## α-Al2O3 (space group R-3c), Hf on Al's site next to Mg on Al's site, charge +1, spin 1/2, about C1 symmetry, nucleus: Al with 6 O at 1.85 to 1.96 Å, 1.94 Å from the atom with the most spin
HSE06 results
remark: the isotropic part lacks core polarization
²⁷Al isotropic hyperfine coupling constant: -13.3 MHz
²⁷Al dipolar hyperfine coupling b (A∥ = a_iso + 2b): 0.84 MHz

## 2H-AlN, Sc_Al–Nᵢ pair, charge +1, spin 1, about Cs symmetry, nucleus: Al with 4 N at 1.86 to 1.94 Å, 4.41 Å from the atom with the most spin
r²SCAN on HSE06 geometries results
remark: the isotropic part lacks core polarization
²⁷Al isotropic hyperfine coupling constant: 3.35 MHz
²⁷Al dipolar hyperfine coupling b (A∥ = a_iso + 2b): 0.55 MHz